Computed values

DFT (r2SCAN) predicts that Mg2Rh2Ge3 (C2/m) has a rhodium 4d density of states at the Fermi energy per eV per rhodium atom of 0.32, a germanium 4s density of states at the Fermi energy per eV per germanium atom of 0.043 and a germanium 4p density of states at the Fermi energy per eV per germanium atom of 0.29. DFT (r2SCAN) gives Zr3V4Fe2 (No. 2) a zirconium 4d density of states at the Fermi energy per eV per zirconium atom of 0.56, a vanadium 3d density of states at the Fermi energy per eV per vanadium atom of 0.89 and an iron 3d density of states at the Fermi energy per eV per iron atom of 0.43. DFT (r2SCAN) gives NbMn3Pt12 (No. 123) a niobium 4d density of states at the Fermi energy per eV per niobium atom of 0.37, a manganese 3d density of states at the Fermi energy per eV per manganese atom of 0.17 and a platinum 5d density of states at the Fermi energy per eV per platinum atom of 0.69. DFT (r2SCAN) gives Ta3As (No. 15) a tantalum 5d density of states at the Fermi energy per eV per tantalum atom of 0.61, an arsenic 4s density of states at the Fermi energy per eV per arsenic atom of 0.007 and an arsenic 4p density of states at the Fermi energy per eV per arsenic atom of 0.062. DFT (r2SCAN) gives YScIn2 (No. 47) an yttrium 4d density of states at the Fermi energy per eV per yttrium atom of 0.61, a scandium 3d density of states at the Fermi energy per eV per scandium atom of 0.96, an indium 5s density of states at the Fermi energy per eV per indium atom of 0.035 and an indium 5p density of states at the Fermi energy per eV per indium atom of 0.22. r2SCAN+rVV10 gives Ba2LaGeSe5 (Cmc21) a barium 5d density of states at the Fermi energy per eV per barium atom of 0.007, a lanthanum 5d density of states at the Fermi energy per eV per lanthanum atom of 0.014, a lanthanum 4f density of states at the Fermi energy per eV per lanthanum atom of 0.002, a germanium 4s density of states at the Fermi energy per eV per germanium atom of 0.10, a germanium 4p density of states at the Fermi energy per eV per germanium atom of 0.061 and a selenium 4p density of states at the Fermi energy per eV per selenium atom of 0.036. DFT (r2SCAN) gives CeRhPb (No. 189) a cerium 5d density of states at the Fermi energy per eV per cerium atom of 0.48, a cerium 4f density of states at the Fermi energy per eV per cerium atom of 3.42, a rhodium 4d density of states at the Fermi energy per eV per rhodium atom of 0.36, a lead 6s density of states at the Fermi energy per eV per lead atom of 0.017 and a lead 6p density of states at the Fermi energy per eV per lead atom of 0.51. DFT (r2SCAN) predicts that Ca5CuZn4 (No. 123) has a calcium 3d density of states at the Fermi energy per eV per calcium atom of 0.67, a copper 3d density of states at the Fermi energy per eV per copper atom of 0.058 and a zinc 3d density of states at the Fermi energy per eV per zinc atom of 0.006. DFT (r2SCAN) predicts that Pd6In2As (No. 189) has a palladium 4d density of states at the Fermi energy per eV per palladium atom of 0.22, an indium 5s density of states at the Fermi energy per eV per indium atom of 0.10, an indium 5p density of states at the Fermi energy per eV per indium atom of 0.33, an arsenic 4s density of states at the Fermi energy per eV per arsenic atom of 0.067 and an arsenic 4p density of states at the Fermi energy per eV per arsenic atom of 0.45. DFT (r2SCAN) predicts that TiV6Mo3 (No. 11) has a titanium 3d density of states at the Fermi energy per eV per titanium atom of 1.03, a vanadium 3d density of states at the Fermi energy per eV per vanadium atom of 1.01 and a molybdenum 4d density of states at the Fermi energy per eV per molybdenum atom of 0.52. DFT (r2SCAN) predicts that MgAg7Ga2Sn2 (Cmmm) has a silver 4d density of states at the Fermi energy per eV per silver atom of 0.049, a gallium 4s density of states at the Fermi energy per eV per gallium atom of 0.13, a gallium 4p density of states at the Fermi energy per eV per gallium atom of 0.38, a tin 5s density of states at the Fermi energy per eV per tin atom of 0.081 and a tin 5p density of states at the Fermi energy per eV per tin atom of 0.50. DFT (r2SCAN) predicts that La4PdAl (No. 11) has a lanthanum 5d density of states at the Fermi energy per eV per lanthanum atom of 1.05, a lanthanum 4f density of states at the Fermi energy per eV per lanthanum atom of 0.11, a palladium 4d density of states at the Fermi energy per eV per palladium atom of 0.16 and an aluminum 3p density of states at the Fermi energy per eV per aluminum atom of 0.38. DFT (r2SCAN) predicts that HfZrAuN (Cmcm) has a hafnium 5d density of states at the Fermi energy per eV per hafnium atom of 0.30, a zirconium 4d density of states at the Fermi energy per eV per zirconium atom of 0.52, a gold 5d density of states at the Fermi energy per eV per gold atom of 0.049 and a nitrogen 2p density of states at the Fermi energy per eV per nitrogen atom of 0.055. DFT (r2SCAN) gives Sr3Ni4Sn4 (No. 217) a strontium 4d density of states at the Fermi energy per eV per strontium atom of 0.22, a nickel 3d density of states at the Fermi energy per eV per nickel atom of 0.21, a tin 5s density of states at the Fermi energy per eV per tin atom of 0.015 and a tin 5p density of states at the Fermi energy per eV per tin atom of 0.25. DFT (r2SCAN) predicts that Ti6Ge2As (P-62m) has a titanium 3d density of states at the Fermi energy per eV per titanium atom of 0.48, a germanium 4s density of states at the Fermi energy per eV per germanium atom of 0.002, a germanium 4p density of states at the Fermi energy per eV per germanium atom of 0.089, an arsenic 4s density of states at the Fermi energy per eV per arsenic atom of 0.006 and an arsenic 4p density of states at the Fermi energy per eV per arsenic atom of 0.022. DFT (r2SCAN) predicts that Mg2Zr2Zn15 (No. 166) has a zirconium 4d density of states at the Fermi energy per eV per zirconium atom of 0.97 and a zinc 3d density of states at the Fermi energy per eV per zinc atom of 0.006. DFT (r2SCAN) gives TiSb2 (No. 140) a titanium 3d density of states at the Fermi energy per eV per titanium atom of 0.32, an antimony 5s density of states at the Fermi energy per eV per antimony atom of 0.004 and an antimony 5p density of states at the Fermi energy per eV per antimony atom of 0.090. r2SCAN+rVV10 gives RbScInTe3 (No. 11) a scandium 3d density of states at the Fermi energy per eV per scandium atom of 0.083, an indium 5s density of states at the Fermi energy per eV per indium atom of 0.17, an indium 5p density of states at the Fermi energy per eV per indium atom of 0.19, a tellurium 5s density of states at the Fermi energy per eV per tellurium atom of 0.004 and a tellurium 5p density of states at the Fermi energy per eV per tellurium atom of 0.50. DFT (r2SCAN) predicts that Ti2PdPt9 (P4/mmm) has a titanium 3d density of states at the Fermi energy per eV per titanium atom of 0.35, a palladium 4d density of states at the Fermi energy per eV per palladium atom of 0.79 and a platinum 5d density of states at the Fermi energy per eV per platinum atom of 0.77. DFT (r2SCAN) gives YPdZnGa2 (No. 119) an yttrium 4d density of states at the Fermi energy per eV per yttrium atom of 0.98, a palladium 4d density of states at the Fermi energy per eV per palladium atom of 0.32, a zinc 3d density of states at the Fermi energy per eV per zinc atom of 0.020, a gallium 4s density of states at the Fermi energy per eV per gallium atom of 0.050 and a gallium 4p density of states at the Fermi energy per eV per gallium atom of 0.47. DFT (r2SCAN) predicts that ScRhGa5 (P4/mmm) has a scandium 3d density of states at the Fermi energy per eV per scandium atom of 0.42, a rhodium 4d density of states at the Fermi energy per eV per rhodium atom of 0.28, a gallium 4s density of states at the Fermi energy per eV per gallium atom of 0.036 and a gallium 4p density of states at the Fermi energy per eV per gallium atom of 0.18. r2SCAN+rVV10 gives BaAuN (No. 12) a barium 5d density of states at the Fermi energy per eV per barium atom of 0.14, a gold 5d density of states at the Fermi energy per eV per gold atom of 0.016 and a nitrogen 2p density of states at the Fermi energy per eV per nitrogen atom of 0.12. r2SCAN+rVV10 predicts that CrTeI (No. 59) has a chromium 3d density of states at the Fermi energy per eV per chromium atom of 0.25, a tellurium 5s density of states at the Fermi energy per eV per tellurium atom of 0.029, a tellurium 5p density of states at the Fermi energy per eV per tellurium atom of 0.11 and an iodine 5p density of states at the Fermi energy per eV per iodine atom of 0.058. DFT (r2SCAN) gives Hf2Zr7 (No. 189) a hafnium 5d density of states at the Fermi energy per eV per hafnium atom of 0.53 and a zirconium 4d density of states at the Fermi energy per eV per zirconium atom of 1.07.